monoclinic Ga₂Se₃ (C2/m, No. 12) was studied in DFT-r2SCAN, where its first-shell ⟨d⟩ at the Se site equals 2.537 Å.